Calculated properties

MoPt4(100) (I4/m), 9.3 Å thick layer / PBEsol / work function: 5.4 eV